calcium nickel indium oxide CaNiIn2O5 (Cmcm, No. 63); r²SCAN+U; net magnetic moment: 0.00 μB/atom